At the r2SCAN+U+rVV10 level, orthorhombic cesium tetraiodoferrate(III) in Ccce, orthorhombic shows an average Cs Bader charge of 0.84 e, an average Fe Bader charge of 1.14 e and an average I Bader charge of -0.50 e.
At the r2SCAN+rVV10 level, C16H21ClNRu in P-1 shows an average N Bader charge of -1.14 e, an average H Bader charge of 0.06 e, an average Ru Bader charge of 0.94 e, an average C Bader charge of -0.03 e and an average Cl Bader charge of -0.67 e.
According to r2SCAN+U, Co2P3O10 in C2/c has an average Co Bader charge of 1.66 e, an average P Bader charge of 3.89 e and an average O Bader charge of -1.50 e.
At the r2SCAN level, PdCu4Ge in C2/m shows an average Pd Bader charge of -0.42 e, an average Cu Bader charge of 0.09 e and an average Ge Bader charge of 0.07 e.